r2SCAN-L run on V3CP (No. 63) finished: theoretical energy gap = 0.00 eV
r²SCAN run on BaSrAu2S2F2 (No. 99) finished: volume per atom = 19.8 Å³/atom
BLYP run on WRu (No. 51) finished: density of states within about 0.2 eV of the Fermi energy = 1.123 states/eV per atom, average v_F = 3.701 10⁵ m/s
HSE06 run on AuCuBi2O2Se2 (P-4m2) finished: theoretical energy gap = 0.80 eV
HSE06 run on Ni4CoAl5 (No. 123) finished: density of states within about 0.2 eV of the Fermi energy = 0.285 states/eV per atom, shear modulus (VRH average) = 73.11 GPa, aggregate Young's modulus Y (VRH) = 192.8 GPa, single-crystal elastic constant C11 = 236.8 GPa, single-crystal elastic constant C12 = 133.7 GPa, single-crystal elastic constant C13 = 163.6 GPa
HSE06 run on Cs3NbSe2Te2 (No. 42) finished: density ρ = 4.061 g/cm3, mean distance to the closest neighbouring atom = 2.916 Å, length of lattice vector a = 11.44 Å, unit-cell parameter b = 13.88 Å, lattice constant c = 9.319 Å, mean distance d_avg of the 6 nearest atoms from the Cs site = 3.848 Å
r²SCAN run on C14 Laves phase URe2 finished: length of lattice vector a = 5.514 Å, lattice constant c = 8.151 Å, density ρ = 18.89 g/cm3, mean distance to the closest neighbouring atom = 2.626 Å, shortest U–neighbor distance in the first coordination shell = 2.651 Å, maximum distance from U to its first-shell neighbors = 2.651 Å [experiment: a = 5.405 Å (C14, high-temperature form, above 180 C)]
optB88-vdW run on InPd6Te (No. 123) finished: density of states within about 0.2 eV of the Fermi energy = 0.620 states/eV per atom
rev-vdW-DF2 run on Sn3Zr2SSe9 (No. 156) (remark: doubtful: the gap is so narrow that the bands may be inverted) finished: electron effective mass m* = 0.42 m_0
HSE06 run on Sr2PdH4 (No. 139) finished: volume per atom = 15.1 Å³/atom
r2SCAN+rVV10 run on Ni4GaSn2Sb (No. 139) finished: volume per atom = 16.7 Å³/atom
r²SCAN run on Pb4Sn3S7 (R3m) finished: length of lattice vector a = 4.177 Å, lattice constant c = 71.61 Å, density ρ = 6.490 g/cm3, mean distance to the closest neighbouring atom = 2.942 Å
LDA run on ε-iron monosilicide (No. 198), -4.5% biaxial strain in the (110) plane finished: E(ε) − E(0) = 80.00 meV per atom, direction-averaged in-plane stress σ_ip (positive for tension) = -28.08 GPa
HSE06 run on Cs2BaSrTe2F2 (No. 99), at 3 GPa finished: theoretical energy gap = 1.86 eV
PBEsol run on moganite (SiO2) (C2/c), -1.6% biaxial strain in the (010) plane finished: electron effective mass m* = 0.49 m_0 [experiment: SiO2 (amorphous): electron mass = 0.5 m_e (film, tunnelling effective mass, thermally grown thin oxide, Fowler-Nordheim tunnelling)]
HISS+SOC run on SrCuSi (No. 194) finished: volume per atom = 22.9 Å³/atom
r²SCAN run on KAg3HgC6N6 (No. 149) (remark: doubtful: it relaxed to a cell whose proportions differ from the given one's by over 8%) finished: directionally averaged hole effective mass (harmonic mean) = 0.835 m_0
r²SCAN run on MgCu2F8 (No. 97) finished: E_f = -2.10 eV/atom
HSE06 run on TbMnSb2 (No. 129), -1.2% biaxial strain in the (001) plane finished: density of states within about 0.2 eV of the Fermi energy = 0.315 states/eV per atom, electron spin polarization in an energy window around E_F = 16.93 %, maximum local spin moment = 6.159 μB
r²SCAN run on SnSi4Ge4C (No. 8), +1.5% biaxial strain in the (100) plane finished: E(ε) − E(0) = 5.241 meV per atom, direction-averaged in-plane stress σ_ip (positive for tension) = 2.757 GPa
PBEsol run on In6NP4As (No. 156) finished: E_f = -0.07 eV/atom
PET-MAD-S 1.6 (machine-learned potential) run on Be2ZnCd2SSe4 (No. 9), P1 order with 58% unlike pairs finished: volume per atom = 21.8 Å³/atom
HSE06 run on Sr3Ga2As4 (C2/c) finished: length of lattice vector a = 13.57 Å, unit-cell parameter b = 10.53 Å, lattice constant c = 6.828 Å, density ρ = 4.782 g/cm3, mean distance to the closest neighbouring atom = 2.685 Å, conventional unit-cell parameter β = 90.21 deg [experiment: density = 4.847 g/cm³ (single crystal, 200 K, calculated from X-ray cell)]
vdW-DF2 run on PbNiC2O6 (No. 166), at 5 GPa finished: magnetization M = 0.20 μB per atom
MACE-MPA-0 (machine-learned potential) run on delafossite GaCuO2 (No. 166) finished: E_f = -1.47 eV/atom
SevenNet-0 (machine-learned potential) run on Ti2Pd2Co2ZnAl (No. 115) finished: E_f = -0.55 eV/atom
TASK run on Zn2AlNSe2 (No. 36) finished: directionally averaged hole effective mass (harmonic mean) = 0.553 m_0
mBJ run on MgHg2Zn3S6 (No. 8) finished: directionally averaged hole effective mass (harmonic mean) = 0.710 m_0
optB86b-vdW run on LiRuO3 (No. 167) finished: density of states within about 0.4 eV of the Fermi energy = 0.629 states/eV per atom
PBE0 run on ScGaAl2O6 (P-3m1), on the lattice of ScInAl2O6 finished: theoretical minimum vertical band gap = 5.221 eV
PBEsol run on TiPdSi2 (No. 47) (remark: without LO-TO splitting) finished: maximum zone-center phonon frequency (no LO-TO splitting) = 356 cm⁻¹
vdW-DF3-opt1 run on AlB2P2Sb (No. 156) finished: electron effective mass m* = 0.38 m_0